{"formula": "surface of dried amorphous SiO2, with exposed Si atoms under strain and 1.4 free OH per square nanometre", "case": "Si atom (in C3H9Si; bonded to 3 C, and to O of the surface) of reacted SiHMe3 (split into C3H9Si (on O) and H (on Si)), adsorbed at a surface density of 0.69 × 10¹⁴ per cm²", "xc": "r²SCAN+rVV10", "remark": "one small patch, and a learned potential made the glass; the surface is metastable, as it has a lower form; other products may be lower", "minimum Si–C bond length [Å]": 1.86, "max. Si-C bond distance [Å]": 1.87, "d(Si–O_surf) [Å]": 1.65, "vertical offset Δz from the highest non-H atom of the pre-adsorption surface [Å]": 0.5}
{"formula": "clean (-111) face of HfO2 in the monoclinic phase", "case": "Si atom (bonded to 3 C and Cl) of intact adsorbed SiMe3Cl, adsorbed at a surface density of 0.76 × 10¹⁴ per cm²", "xc": "r²SCAN+rVV10", "remark": "at best metastable, as a reacted form is lower", "minimum Si–C bond length [Å]": 1.85, "max. Si-C bond distance [Å]": 1.86, "length of the Si–Cl bond [Å]": 2.13, "vertical offset Δz from the highest non-H atom of the pre-adsorption surface [Å]": 2.8}
{"formula": "bare AlN(10-10)", "case": "Si atom (in C3H9Si; bonded to 3 C, and to N of the surface) of reacted SiMe3Cl (split into C3H9Si (on Al and N) and Cl (on Al)), coverage 1.08 per nm²", "xc": "r²SCAN+rVV10", "remark": "other products may be lower", "minimum Si–C bond length [Å]": 1.87, "max. Si-C bond distance [Å]": 1.95, "d(Si–N_surf) [Å]": 1.78, "vertical offset Δz from the highest non-H atom of the pre-adsorption surface [Å]": 1.9}